Ca3Bi4(110) surface in Fdd2, no. 43
functional: r²SCAN
surface energy: 0.51 J/m2

Tm4B3C4(110) surface in P-1, no. 2
functional: r²SCAN
surface energy: 1.29 J/m2

NiAs-type BaO(20-23) surface in P63/mmc, no. 194
functional: r²SCAN
surface energy: 0.66 J/m2

Ca5Al2Bi6(130) surface in Pbam, no. 55
functional: r²SCAN
surface energy: 0.52 J/m2

famatinite-type Cu3AsSe4(112) surface
functional: r²SCAN
surface energy: 0.33 J/m2

LiRuIn2(211) surface in Fm-3m, no. 225
functional: GGA-PBEsol
surface energy: 1.29 J/m2

Y3Ge4(001) surface in Cmcm, no. 63
functional: r²SCAN
remark: perhaps lowered by a distortion
surface energy: 0.92 J/m2

PbPd2O4(100) surface in I41/a, no. 88
functional: GGA-PBEsol
surface energy: 1.24 J/m2

CaNiZn(11-20) surface in P-62m, no. 189, spin polarization neglected
functional: r²SCAN
surface energy: 1.00 J/m2

Pd5Si(023) surface in C2/m, no. 12
functional: r²SCAN
surface energy: 1.48 J/m2

YAgSb2(103) surface in P4/nmm, no. 129
functional: r²SCAN
surface energy: 0.73 J/m2

Hf3AlC2 MAX phase(10-10) surface in P63/mmc, no. 194
functional: r2SCAN+rVV10
surface energy: 2.35 J/m2